Simulation summary

## hexagonal ZnS in P6_3mc, #186, hexagonal wurtzite, shear plane (0001), shear direction [1-100], cell otherwise free to deform
r2SCAN meta-GGA results
linear-elastic shear modulus: 29.6 GPa

## Ni in Fm-3m, in shear on (111) along [-1-12], other stresses relaxed
GGA-PBEsol results
linear-elastic shear modulus: 84 GPa

## FeAl in Pm-3m, in shear on (110) along [001], other stresses relaxed
r2SCAN meta-GGA results
remark: a lower, probably false magnetic state was set aside
linear-elastic shear modulus: 163 GPa